Calculations on the (0 0 1) face of Sc4V23PtGe24 (C2) with DFT-r2SCAN yield a surface energy of 1.74 J/m².
With DFT-r2SCAN, we obtain for the (3 1 0) face of PdAg2S (Cmcm) a surface energy of 0.72 J/m².
With r²SCAN+rVV10, we obtain for the (1 0 3) face of AgMgGaTe3 (I-42d) a surface energy of 0.46 J/m².
With r²SCAN+rVV10, we obtain for the (1 1 1) face of TlBrF (Pm) a surface energy of 0.29 J/m².
With DFT-r2SCAN, we obtain for the (10-10) face of PrPdPb (P-62m) a surface energy of 0.99 J/m².
Calculations on the (1 1 1) face of RbCeCuTe4 (P4/nmm) with r²SCAN+rVV10 yield a surface energy of 0.47 J/m².
Calculations on the (1 0 0) face of Ag4TeSe (P21) with DFT-r2SCAN yield a surface energy of 0.26 J/m².
With DFT-r2SCAN, we obtain for the (114) surface of Cu7AuP8N16 (I-4) (remark: may be polar) a surface energy of 1.42 J/m².
With DFT-r2SCAN, we obtain for the (0 1 1) face of Na2CdCl4 (Pbam) a surface energy of 0.29 J/m².
With DFT-r2SCAN, we obtain for the (2 0 1) face of α-Fe6Ga5 a surface energy of 1.66 J/m².
Calculations on the (0001) face of SnSb2Te3 (P-3m1) with r²SCAN+rVV10 yield a surface energy of 0.18 J/m².
With r²SCAN+rVV10, we obtain for the (1 0 1) face of Cu2Al2Te3S (C2) a surface energy of 0.55 J/m².
With DFT-r2SCAN, we obtain for the (0001) face of TlLuTe2 (R-3m) (remark: may be polar) a surface energy of 0.59 J/m².
With DFT-r2SCAN, we obtain for the (2 1 1) face of HoRh4Si2 (Pnma) a surface energy of 2.02 J/m².
Calculations on the (3 2 1) face of V-phase Nb4Ni4Si7 (ISPIN = 1) with DFT-r2SCAN yield a surface energy of 2.15 J/m².
With DFT-r2SCAN, we obtain for the (1 1 0) face of Th3Ni3As4 (I-43d) (ISPIN = 1) a surface energy of 1.55 J/m².
With DFT-r2SCAN, we obtain for the (1 1 2) face of TbAl4 (Imma) a surface energy of 1.25 J/m².
Calculations on the (1 0 0) face of NdTe (Fm-3m) with DFT-PBEsol yield a surface energy of 0.39 J/m².
With DFT-r2SCAN, we obtain for the (11-24) face of SrAgP (P63/mmc) a surface energy of 0.82 J/m².
Calculations on the (3 2 1) face of Ta4VSi3 (I4/mcm) with DFT-r2SCAN yield a surface energy of 2.62 J/m².
With DFT-r2SCAN, we obtain for the (1 5 0) face of Au2Ga (Cmc21) a surface energy of 0.69 J/m².
Calculations on the (1 1 2) face of ScMo2Al4 (I4/mmm) with DFT-r2SCAN yield a surface energy of 1.99 J/m².
Calculations on the (10-11) surface of NiAs-type AlAs (P63/mmc) with r²SCAN+rVV10 yield a surface energy of 0.68 J/m².
With DFT-r2SCAN, we obtain for the (1 1 2) face of WCr2 (I4/mmm) (ISPIN = 1) a surface energy of 3.70 J/m².
With DFT-r2SCAN, we obtain for the (11-21) face of Gd3Pd2Tl3 (P-62m) a surface energy of 0.94 J/m².
With r²SCAN+rVV10, we obtain for the (1 3 0) face of SrBi2 (Cmcm) a surface energy of 0.51 J/m².
With DFT-r2SCAN, we obtain for the (213) surface of AgCuZnSnTe4 (I-4) (remark: may be polar) a surface energy of 0.37 J/m².
With DFT-r2SCAN, we obtain for the (10-10) face of SrIn3 (P63/mmc) a surface energy of 0.49 J/m².
Calculations on the (1 0 1) face of ZrCuSiAs-type LaZnAsO with r²SCAN+rVV10 yield a surface energy of 1.03 J/m².
Calculations on the (2 0 -1) face of Hf2CoIn (C2/m) (ISPIN = 1) with r²SCAN+rVV10 yield a surface energy of 1.84 J/m².
With DFT-r2SCAN, we obtain for the (1 0 0) face of cubic MoC a surface energy of 0.95 J/m².
Calculations on the (2-1-16) face of Ca3MoO6 (R3) with r²SCAN+rVV10 yield a surface energy of 1.21 J/m².